According to rev-vdW-DF2, the band of the bend of OH bonded to Hf and Si (the lower in wavenumber of 2 such; one mode per cell) at the reacting site before the step Hf-O-H* + TiCl4 → Hf-O-TiCl3* + HCl (earlier: HfCl4 binds at O-H and loses Cl as HCl, then H2O replaces the grafted group's Cl with OH, releasing HCl (three times)) on low-cristobalite SiO₂(101) (single-silanol coverage: 4.9 nm⁻²) (1.6 nm² per periodic cell) (remark: such values missed their lab check in r2SCAN+rVV10; less sure, as it couples to atoms that were held) has a harmonic frequency of 498 cm^-1.